First-principles data

Task: estimate the HSE06@PBE result for niobium(III) nitride (NbN) (#109).
Answer: computed direct band gap 1.332 eV